tetragonal hafnium titanium zirconium oxide Hf₂TiZrO₈ (P4̄2m, tetragonal) was studied in LAK (remark: doubtful: it includes the strain energy of another functional's geometry), where its ΔH_mix relative to Hf₃ZrO₈ (P4̄2m) and Ti₃ZrO₈ (P4̄2m) equals -27.36 meV atom⁻¹.